Simulation summary

[rigid-ion Morse (force field)] barium strontium titanium oxide Ba5SrTi4O14 [Amm2]: bulk modulus = 122 GPa
[MS1] (110) rubidium iodate surface [Pmn21], d_slab = 10.9 Å (remark: doubtful: it includes the strain energy of another functional's geometry): surface energy = 0.21 J/m²
[v2-sregTM] Ni2AuIn [Fm-3m]: reflectance at 589 nm = 46.70 %, refractive index at 589 nm = 2.222, extinction coefficient at 589 nm = 2.509, refractive index at 193 nm = 1.354, extinction coefficient at 193 nm = 2.030
[rMS-RPBEl] Mn-Al compound MnAl2 [Cmcm] (remark: not the ground state): density of states within about 0.4 eV of the Fermi level = 0.454 states/eV per atom, spin polarisation near the Fermi level = -37.08 %, largest spin moment on one atom = 2.347 μB
[HSE06] beryllium copper bromide BeCu2Br4 [I-42m], (100) slab, d_slab = 5.6 Å: calculated band gap = 4.13 eV
[HSE06] Mg-Pd-Au compound Mg2PdAu8 [C2/m], (001) slab, d_slab = 12.4 Å: work function = 4.67 eV
[r2SCAN] strontium arsenide [P-3m1], carbon-on-arsenic substitution (CAs), 1 in every 12 substituted: calculated gap between filled and empty levels = 0.898 eV
[BEEF-vdW] Sc-Au-Cu-Zn compound Sc3Au2CuZn3 [P31m], neutral gold vacancy (VAu), supercell of 27 atoms: density of states within about 0.4 eV of the Fermi level = 0.706 states/eV per atom
[r2SCAN] vanadium molybdenum tin telluride VMoSn3Te10 [Cm] (remark: doubtful): volume = 31.1 Å³ per atom
[r²SCAN+D3(BJ)-ATM] scandium copper silicide Sc2CuSi3 [Fmmm], lutetium-on-scandium substitution (LuSc) (next to 2 Cu and 10 Si), 1 in every 12 substituted: substitution energy = -0.10 eV
[r2SCAN] ordered Mg0.75Zn0.25Pt [Fmmm]: volume = 15.1 Å³ per atom
[PBEsol] vanadium rhodium carbide V2RhC [P63/mmc]: elastic constant C33 = 484.0 GPa, elastic constant C44 = 88.99 GPa, Poisson's ratio (Hill average) = 0.306, longitudinal speed of sound in a polycrystal = 7.207 km/s, transverse speed of sound in a polycrystal = 3.808 km/s, elastic Debye temperature = 567.1 K
[EAM (force field)] Co-Pt-Cu compound CoPtCu4 [P-3m1], (10-10) slab, d_slab = 9.0 Å: surface energy = 2.00 J/m²
[r2SCAN] CuBC4N4 [P-43m], W substituting for Cu, 1 in 4: net spin moment of the cell = 1 μB, largest spin moment on one atom = 0.141 μB
[PET-OMAD-S+D3(BJ) (machine-learned potential)] SrScAgSeTe2 [Cmcm]: shear modulus (Hill average) = 30.92 GPa, Young's modulus (Hill average) = 77.59 GPa, Poisson's ratio (Hill average) = 0.255, longitudinal speed of sound in a polycrystal = 3.818 km/s, transverse speed of sound in a polycrystal = 2.189 km/s, elastic Debye temperature = 248.8 K
[PBEsol] HfCoPt2 [I4/mmm], (100) surface, 5.8 Å film: density of states within about 0.2 eV of the Fermi level = 1.085 states/eV per atom, spin polarisation near the Fermi level = -35.28 %, largest spin moment on one atom = 1.742 μB